According to ωB97M-V//ωB97X-D3(BJ), gaseous SbH(iPr)2 (name: hydridodiisopropylantimony) (remark: the ion is at best metastable) has an antimony 5p content of the orbital containing the added electron in the relaxed negative ion of 48 %, a carbon 2p content of the orbital containing the added electron in the relaxed negative ion of 20 %, a hydrogen 1s content of the orbital containing the added electron in the relaxed negative ion of 12 %, a carbon 2s content of the orbital containing the added electron in the relaxed negative ion of 8 %, a weight of the relaxed anion's excess-electron orbital outside the span of the occupied free-atom shells of 10 % and a root-mean-square (RMS) radius of the orbital occupied by the extra electron in the geometry-optimized anion of 2.4 angstrom.

According to ωB97M-V//ωB97X-D3(BJ), gaseous SbCl3(SMe2) (name: trichloro(dimethyl sulfide)antimony) has an antimony 5p content of the orbital containing the added electron in the relaxed negative ion of 74 %, a chlorine 3p content of the orbital containing the added electron in the relaxed negative ion of 22 % and a root-mean-square (RMS) radius of the orbital occupied by the extra electron in the geometry-optimized anion of 2.0 angstrom.